Computed values

Q: What does DFT-PBEsol give for wurtzite CdS (P63mc)?
A: The C44 is 15.06 GPa, the VRH Poisson's ratio is 0.371, the polycrystalline longitudinal sound velocity is 4.168 km s⁻¹, the aggregate shear-wave velocity V_S is 1.890 km s⁻¹ and the Debye temperature derived from elastic moduli is 217.8 K.
Experiment gives it a C44 of 15.04 GPa (wurtzite), a Poisson's ratio of 0.38 (hexagonal, polycrystal, 293 K), a longitudinal speed of sound of 4.5 km/s (single crystal, 300 K, piezoelectrically active mode), a transverse speed of sound of 1.84 km/s (wurtzite) and a Debye temperature of 215 K (hexagonal).

Task: estimate the DFT-PBE result for a neutral vacant tantalum site in N3 Nb2 Ta1 (P-6m2) (24 atoms/cell).
Answer: mean outward relaxation of the nearest neighbours around the defect 0.085 Å and displacement d_max of the most displaced host atom 0.114 Å